DFT results

orthorhombic B4 Ir4 La2 Rh1 (space group Fmmm) by r2SCAN → interband ε2 at 0.5 eV 24, interband ε2 at 0.75 eV 24, interband ε2 at 1 eV 27, interband ε2 at 1.25 eV 22, interband ε2 at 1.5 eV 20, interband ε2 at 2 eV 17